tetragonal ordered Mg₀.₂Zn₀.₈Rh (#123) | r²SCAN | average net Bader charge per Mg atom 1.59 e | average net Bader charge per Rh atom -0.68 e | average net Bader charge per Zn atom 0.46 e
tetragonal calcium magnesium tin nitride (Ca₂MgSnN) (#123) | r²SCAN | average net Bader charge per Ca atom 1.37 e | average net Bader charge per Mg atom 1.58 e | average net Bader charge per Sn atom -2.08 e | average net Bader charge per N atom -2.24 e
rhombohedral Ba-Ni compound BaNi (#166) | r2SCAN+rVV10 | average net Bader charge per Ba atom 0.75 e | average net Bader charge per Ni atom -0.73 e
hexagonal erbium manganese telluride (Er₆MnTe₂) (#189) | r2SCAN+rVV10 | average net Bader charge per Er atom 0.96 e | average net Bader charge per Mn atom -2.29 e | average net Bader charge per Te atom -1.73 e